DFT results

- 4H-SiC in P63mc, interstitial Au, in the lowest form on its migration path: r2SCAN (remark: a rival form or path lies close; not checked against measurements) relaxation volume (charge +1, Fermi level at the valence band top) 21.8 Å³, relaxation volume (charge +1, Fermi level at the conduction band bottom) 22.2 Å³
- zinc-blende Si0.5Ge0.5 in F-43m, Cd atom occupying a Si lattice site (Cd_Si), an ordered alloy, in its lowest form at each charge: DD-r2SCAN (remark: not checked against measurements) relaxation volume (charge -1, Fermi level at the valence band top) 11.3 Å³, relaxation volume (charge -1, Fermi level at the conduction band bottom) 13.9 Å³, slope of the formation energy with tensile biaxial strain in the (001) plane (charge -1, Fermi level at the valence band top) -79 meV/%, slope of the formation energy with tensile strain under uniaxial stress along [110] (charge -1, Fermi level at the valence band top, minimum over orientations) -65 meV/%, slope of the formation energy with tensile strain under uniaxial stress along [110] (charge -1, Fermi level at the valence band top, maximum over orientations) -12 meV/%
- NiSi in Pnma, P diffusing interstitially, at rest P takes a site of Ni and pushes that atom out, at the highest saddle for diffusion along [010], P next to 4 Si and 6 Ni: r2SCAN (remark: rough, from a coarse k-mesh) relaxation volume 16.1 Å³
- Al2Y in Fd-3m, vacancy on the Al sublattice (V_Al): r2SCAN relaxation volume (96-site supercell) -2.7 Å³
- Mo3Si in Pm-3n, W on Si's site: r2SCAN relaxation volume (216-site supercell) 6.8 Å³, distance from the defect atom to the nearest Mo atom 2.77 Å, Bader charge of the W defect atom -0.19 e
- AlAu in P2_1/m, vacancy on the Au sublattice (V_Au), the 2e Au site whose nearest neighbor is Al at 2.61 Å, cell with β = 92°: r2SCAN relaxation volume (240-site supercell) -7.8 Å³, distance from the vacant site to the nearest Al atom 2.43 Å
- m-O2Zr, F atom occupying an O lattice site (F_O), in its lowest form at each charge: HSE06 (remark: not checked against measurements) relaxation volume (charge 0) 2.0 Å³
- CaF2 in Fm-3m, Cu–vacancy defect pair (Cu_Ca–V_Ca), in the lowest form on its migration path: PBEsol (remark: a rival form or path lies close; not checked against measurements) relaxation volume (charge -2, Fermi level at the valence band top) 12.9 Å³, relaxation volume (charge -2, Fermi level at the conduction band bottom) -8.7 Å³
- AlRh in Pm-3m, H diffusing interstitially, at the highest saddle for diffusion in three dimensions, H next to 3 Rh and 2 Al: r2SCAN (remark: rough, from a coarse k-mesh) relaxation volume 4.2 Å³
- monoclinic HfO2 in P2_1/c, F–F defect pair (F_O–F_O), in its lowest form at each charge: r2SCAN (remark: the pair may not be bound; not checked against measurements) relaxation volume (charge +2, Fermi level at the valence band top) -0.1 Å³, relaxation volume (charge +2, Fermi level at the conduction band bottom) 1.6 Å³, slope of the formation energy with tensile biaxial strain in the (001) plane (charge +2, Fermi level at the valence band top) 13 meV/%, slope of the formation energy with tensile strain under uniaxial stress along [100] (charge +2, Fermi level at the valence band top) 62 meV/%
- α-Al2O3 in R-3c, C on Al's site, in its lowest form at each charge: DD-r2SCAN (remark: not checked against measurements) relaxation volume (charge 0) -0.3 Å³
- Re in P6_3/mmc, H diffusing interstitially, at the highest saddle for diffusion along [001], H next to 3 Re: r2SCAN (remark: rough, from a coarse k-mesh) relaxation volume 2.8 Å³